First-principles data

compound, symmetry, theory, result
As2HgO8Zr, C2/m, DFT-r2SCAN, E_f -1.80 eV atom⁻¹
Ca3In2Si4, C2/m, DFT-r2SCAN, second-order elastic constant C46 8.1 GPa
F6Fe, C2/c, r²SCAN+U+rVV10, me* along a 3.3 mₑ; out-of-plane (⊥ ab) electron effective mass m* 15 mₑ; electron effective mass along b 24 mₑ
Hf2AlN MAX phase, P63/mmc, DFT-r2SCAN, density of electronic states at εF 0.32 per eV per atom
Sr2GdCu2RuO8, P4/mmm, DFT-HSE06, calculated band gap 1.20 eV
Th2Os2Ge2C, C2/m, DFT-r2SCAN, density of states at the Fermi level with spin-orbit coupling 0.62 per eV per atom
MgScSn2, I4/mmm, DFT-r2SCAN, interband contribution to ε2 at 3 eV 16; interband contribution to ε2 at 5 eV 8.3
CsHoO8W2, P-3m1, DFT-r2SCAN, average volume per atom 21.4 Å^3/atom